crystal, symmetry, case, functional, remark, result
Ti3Au5, #123, +2.25% shear strain between [001] and [100], PBEsol+DMFT, -, maximum PM-phase persistent d-shell moment 0.422 Bohr magnetons; largest equal-time local magnetic moment of any d shell 1.699 Bohr magnetons; quasiparticle mass enhancement 1.411
Sr2PtNiO6, #148, -1% biaxial strain in the (11-20) plane, PBEsol+DMFT, -, maximum PM-phase persistent d-shell moment 0.216 Bohr magnetons; largest equal-time local magnetic moment of any d shell 1.277 Bohr magnetons
TaNbW4, #12, -, PBEsol+DMFT, -, maximum PM-phase persistent d-shell moment 0.068 Bohr magnetons; largest equal-time local magnetic moment of any d shell 1.705 Bohr magnetons; quasiparticle mass enhancement 1.014
MnAgIn2Te4, #121, -3% biaxial strain in the (001) plane, PBEsol+DMFT, -, maximum PM-phase persistent d-shell moment 3.877 Bohr magnetons; largest equal-time local magnetic moment of any d shell 3.942 Bohr magnetons
cubic BaFeO3, -, -, PBEsol+DMFT, -, maximum PM-phase persistent d-shell moment 3.811 Bohr magnetons; largest equal-time local magnetic moment of any d shell 3.967 Bohr magnetons
La2NiAl4Ge2, #139, -1.2% biaxial strain in the (100) plane, PBEsol+DMFT, -, maximum PM-phase persistent d-shell moment 0.012 Bohr magnetons; largest equal-time local magnetic moment of any d shell 0.964 Bohr magnetons; quasiparticle mass enhancement 1.016
wolframite-type nickel(II) molybdate, #13, -, PBEsol+DMFT, -, maximum PM-phase persistent d-shell moment 1.838 Bohr magnetons; largest equal-time local magnetic moment of any d shell 1.888 Bohr magnetons
Co2NiCu, P21/m, -1.5% uniaxial strain along [100], PBEsol+DMFT, -, maximum PM-phase persistent d-shell moment 0.953 Bohr magnetons; largest equal-time local magnetic moment of any d shell 1.624 Bohr magnetons; quasiparticle mass enhancement 2.365
Co2Ni2Cu3, #44, -1.5% uniaxial strain along [001], PBEsol+DMFT, -, maximum PM-phase persistent d-shell moment 1.292 Bohr magnetons; largest equal-time local magnetic moment of any d shell 1.720 Bohr magnetons; quasiparticle mass enhancement 3.357
GeMoSe3Te, #6, -, PBEsol+DMFT, -, maximum PM-phase persistent d-shell moment 0.232 Bohr magnetons; largest equal-time local magnetic moment of any d shell 1.802 Bohr magnetons; quasiparticle mass enhancement 1.116
Ta2MoGe2Si4, #5, at 6 GPa, PBEsol+DMFT, -, maximum PM-phase persistent d-shell moment 0.083 Bohr magnetons; largest equal-time local magnetic moment of any d shell 1.713 Bohr magnetons; quasiparticle mass enhancement 1.027
Ta8Co, I4/mmm, -1% biaxial strain in the (001) plane, PBEsol+DMFT, -, maximum PM-phase persistent d-shell moment 0.223 Bohr magnetons; largest equal-time local magnetic moment of any d shell 1.502 Bohr magnetons; quasiparticle mass enhancement 1.065
Fe2Ni4SeS3, #8, -, PBEsol+DMFT, -, maximum PM-phase persistent d-shell moment 0.361 Bohr magnetons; largest equal-time local magnetic moment of any d shell 1.786 Bohr magnetons; quasiparticle mass enhancement 1.604
CrMoIr2, #10, -, PBEsol+DMFT, -, maximum PM-phase persistent d-shell moment 0.421 Bohr magnetons; largest equal-time local magnetic moment of any d shell 2.080 Bohr magnetons; quasiparticle mass enhancement 1.234
CoIr3, #221, -, PBEsol+DMFT, -, maximum PM-phase persistent d-shell moment 0.387 Bohr magnetons; largest equal-time local magnetic moment of any d shell 1.526 Bohr magnetons; quasiparticle mass enhancement 1.207
HfZrPtCo, F-43m, -, PBEsol+DMFT, -, maximum PM-phase persistent d-shell moment 0.681 Bohr magnetons; largest equal-time local magnetic moment of any d shell 1.564 Bohr magnetons; quasiparticle mass enhancement 1.583
Mn2FeCoC4, I-4, -2.4% uniaxial strain along [001], PBEsol+DMFT, -, maximum PM-phase persistent d-shell moment 0.632 Bohr magnetons; largest equal-time local magnetic moment of any d shell 1.939 Bohr magnetons; quasiparticle mass enhancement 1.792
CaTi2O4, #63, +0.5% biaxial strain in the (001) plane, PBEsol+DMFT, -, maximum PM-phase persistent d-shell moment 0.229 Bohr magnetons; largest equal-time local magnetic moment of any d shell 1.334 Bohr magnetons; quasiparticle mass enhancement 1.447
MnFe3PdPt5, #25, -, PBEsol+DMFT, not the ground state, maximum PM-phase persistent d-shell moment 3.788 Bohr magnetons; largest equal-time local magnetic moment of any d shell 3.918 Bohr magnetons
Pt3Ir2Co5, P3m1, +0.75% biaxial strain in the (0001) plane, PBEsol+DMFT, -, maximum PM-phase persistent d-shell moment 1.229 Bohr magnetons; largest equal-time local magnetic moment of any d shell 1.766 Bohr magnetons; quasiparticle mass enhancement 2.454
CaVIrGe2, #119, -, PBEsol+DMFT, -, maximum PM-phase persistent d-shell moment 1.036 Bohr magnetons; largest equal-time local magnetic moment of any d shell 2.130 Bohr magnetons; quasiparticle mass enhancement 1.835
Fe4Ni2ZnGa, #115, -, PBEsol+DMFT, -, maximum PM-phase persistent d-shell moment 2.307 Bohr magnetons; largest equal-time local magnetic moment of any d shell 2.587 Bohr magnetons
VMn3Se6, #148, +1.6% biaxial strain in the (0001) plane, PBEsol+DMFT, -, maximum PM-phase persistent d-shell moment 4.148 Bohr magnetons; largest equal-time local magnetic moment of any d shell 4.240 Bohr magnetons
Ta3FeCo7Sn, #160, at 6 GPa, PBEsol+DMFT, -, maximum PM-phase persistent d-shell moment 0.822 Bohr magnetons; largest equal-time local magnetic moment of any d shell 1.922 Bohr magnetons; quasiparticle mass enhancement 1.514
BaSrAgCuO4, #47, +1.2% shear strain between [100] and [001], PBEsol+DMFT, -, maximum PM-phase persistent d-shell moment 0.015 Bohr magnetons; largest equal-time local magnetic moment of any d shell 0.392 Bohr magnetons; quasiparticle mass enhancement 1.005
TiFeCo4, #216, -, PBEsol+DMFT, -, maximum PM-phase persistent d-shell moment 2.491 Bohr magnetons; largest equal-time local magnetic moment of any d shell 2.728 Bohr magnetons
Pb2NbTaO6, #123, at 4 GPa, PBEsol+DMFT, -, maximum PM-phase persistent d-shell moment 0.242 Bohr magnetons; largest equal-time local magnetic moment of any d shell 1.516 Bohr magnetons; quasiparticle mass enhancement 1.147
TiCr2S6, #12, -0.75% uniaxial strain along [010], PBEsol+DMFT, -, maximum PM-phase persistent d-shell moment 2.513 Bohr magnetons; largest equal-time local magnetic moment of any d shell 2.921 Bohr magnetons
Ta3MnFe2, #123, -, PBEsol+DMFT, -, maximum PM-phase persistent d-shell moment 0.777 Bohr magnetons; largest equal-time local magnetic moment of any d shell 1.823 Bohr magnetons; quasiparticle mass enhancement 2.014
MnMoPtNi, #47, -, PBEsol+DMFT, -, maximum PM-phase persistent d-shell moment 2.049 Bohr magnetons; largest equal-time local magnetic moment of any d shell 2.792 Bohr magnetons
Ti2FeIr2CuGa2, #115, -, PBEsol+DMFT, -, maximum PM-phase persistent d-shell moment 1.031 Bohr magnetons; largest equal-time local magnetic moment of any d shell 1.918 Bohr magnetons; quasiparticle mass enhancement 2.129
perovskite-type Mn4C, Pm-3m, +1.2% uniaxial strain along [001], PBEsol+DMFT, -, maximum PM-phase persistent d-shell moment 2.649 Bohr magnetons; largest equal-time local magnetic moment of any d shell 3.183 Bohr magnetons